{"compound": "CdZrF6", "space_group": "Fm-3m", "system": "neutral Cd-on-Zr antisite, 32-atom cell", "method": "PBEsol", "M_tot per cell [Bohr magnetons]": 1.999, "largest local magnetic moment (spin contribution) [Bohr magnetons]": 0.290}
{"compound": "orthorhombic Rb₂SnTe₅", "space_group": "Fmmm, #69", "system": "As atom occupying a Te lattice site (As_Te) (6-fold site), 1-in-20 replacement", "method": "r2SCAN", "M_tot per cell [Bohr magnetons]": 1, "largest local magnetic moment (spin contribution) [Bohr magnetons]": 0.335}
{"compound": "VOF2", "space_group": "Cc", "system": "Fe substituting for V, 1 in 8", "method": "TM", "M_tot per cell [Bohr magnetons]": 11, "largest local magnetic moment (spin contribution) [Bohr magnetons]": 4.015}
{"compound": "zinc-blende GaSb", "space_group": "F4̄3m, #216", "system": "Ni atom occupying a Ga lattice site (Ni_Ga), 1-in-16 replacement", "method": "LDA", "remark": "doubtful: the moment doesn't fit the electron count, so bands are partly filled on this k-mesh", "M_tot per cell [Bohr magnetons]": 1.889, "largest local magnetic moment (spin contribution) [Bohr magnetons]": 0.709}
{"compound": "scheelite-type O₄VY", "system": "Ge atom occupying a vanadium lattice site (Ge_V), with 12.5% germanium", "method": "AM05", "M_tot per cell [Bohr magnetons]": 0.987, "largest local magnetic moment (spin contribution) [Bohr magnetons]": 0.124}
{"compound": "Y2WO6", "space_group": "P42/mnm", "system": "Nb substituting for W, 1 in 4", "method": "r2SCAN", "remark": "doubtful: the moment doesn't fit the electron count, so bands are partly filled on this k-mesh", "M_tot per cell [Bohr magnetons]": 0.880, "largest local magnetic moment (spin contribution) [Bohr magnetons]": 0.139}
{"compound": "wurtz-stannite Ag₂CdGeS₄", "system": "As atom occupying a S lattice site (As_S) (site 2 of 3), 1-in-16 replacement", "method": "r2SCAN+D3(BJ)-ATM", "M_tot per cell [Bohr magnetons]": 1, "largest local magnetic moment (spin contribution) [Bohr magnetons]": 0.293}
{"compound": "rhombohedral CrMn₂Te₆Ti", "space_group": "R3, #146", "system": "neutral Te antisite on the Mn site (Te_Mn) (next to 6 Te and 1 Ti), calculated in a cell of 30 atoms", "method": "HSE06", "M_tot per cell [Bohr magnetons]": 3.352, "largest local magnetic moment (spin contribution) [Bohr magnetons]": 4.512}
{"compound": "trigonal Ba₃MnO₉Ti₂", "space_group": "P3̄m1, #164", "system": "neutral vacancy on the O sublattice (V_O) (next to 2 Ti), calculated in a cell of 45 atoms", "method": "vdW-DF2", "M_tot per cell [Bohr magnetons]": 9, "largest local magnetic moment (spin contribution) [Bohr magnetons]": 3.418}
{"compound": "tetragonal MgNiPt₂", "space_group": "P4/mmm, #123", "system": "neutral vacancy on the Mg sublattice (V_Mg), calculated in a cell of 32 atoms", "method": "HISS", "remark": "doubtful", "M_tot per cell [Bohr magnetons]": 13.1}
{"compound": "Ba2ScBiO6", "space_group": "R-3", "system": "Cl substituting for O, 1 in 18", "method": "r2SCAN", "M_tot per cell [Bohr magnetons]": 1, "largest local magnetic moment (spin contribution) [Bohr magnetons]": 0.169}
{"compound": "tetragonal AsB₄P₂Sb", "space_group": "P4̄m2, #115", "system": "neutral P self-interstitial (Pᵢ), calculated in a cell of 32 atoms", "method": "mBJ", "M_tot per cell [Bohr magnetons]": 1, "largest local magnetic moment (spin contribution) [Bohr magnetons]": 0.262}